Calculated properties

| Formula | Symmetry | System | Theory | Remark | Isotropic hyperfine constant a(²⁹Si) [MHz] | Anisotropic ²⁹Si hyperfine constant b (A∥ = a + 2b) [MHz] |
|---|---|---|---|---|---|---|
| β-trisilicon tetranitride | P63/m, No. 176 | point defect Pt_{i}, charge -1, spin 1/2, about C3h symmetry, nucleus: Si with 4 N at 1.76 to 1.78 Å, 2.58 Å from the atom with the most spin, mean of 3 alike | PBEsol on HSE06 geometries | this charge is never the stable one; the isotropic part lacks core polarization | 3.69 | -2.35 |
| elemental silicon (Si) | - | B_{Si}–Pt_{Si} pair, charge 0, spin 1/2, about C3v symmetry, nucleus: Si with 4 Si at 2.35 to 2.37 Å, 6.14 Å from the atom with the most spin, mean of 3 alike | HSE06 | the isotropic part lacks core polarization | -22.0 | -4.64 |
| α-quartz silicon(IV) oxide | - | As_{Si}–O_{i} pair, charge 0, spin 1/2, about C1 symmetry, nucleus: Si with 4 O at 1.61 Å, 3.25 Å from the atom with the most spin | HSE06 | the isotropic part lacks core polarization | 0.18 | -0.41 |
| 4H-carborundum | P63mc, No. 186 | point defect Y_{Si}, 4H polytype, charge 0, spin 1/2, on the quasi-cubic site of Si, about Cs symmetry, nucleus: Si with 4 C at 1.87 to 1.89 Å, 4.46 Å from the atom with the most spin, mean of 2 alike | r²SCAN on HSE06 geometries | rough, as it's sensitive to the k-mesh; the isotropic part lacks core polarization | -2.77 | -2.71 |
| hafnium(IV) silicate (HfSiO4) | I41/amd, No. 141 | V_{O}–V_{Si} pair, charge -3, spin 1/2, about Cs symmetry, nucleus: Si with 4 O at 1.63 Å, 2.93 Å from the atom with the most spin | PBEsol on HSE06 geometries | the isotropic part lacks core polarization | -54.2 | -0.72 |
| sinoite (disilicon dinitride oxide) | - | point defect V_{O}, charge -1, spin 1/2, about C1 symmetry, nucleus: Si with 1 O at 1.63 Å and 3 N at 1.72 to 1.74 Å, 4.85 Å from the atom with the most spin | PBEsol on HSE06 geometries | the isotropic part lacks core polarization | -57.5 | -1.98 |
| zinc-blende Si0.5Ge0.5 | - | B_{Ge}–H_{i} pair, an ordered alloy, charge -1, spin 1/2, about C3v symmetry, nucleus: Si with 1 B at 2.05 Å and 3 Ge at 2.40 to 2.44 Å, 4.05 Å from the atom with the most spin, mean of 3 alike | HSE06 | this charge is never the stable one; probably depends on the cell's size; the isotropic part lacks core polarization | 8.57 | -0.58 |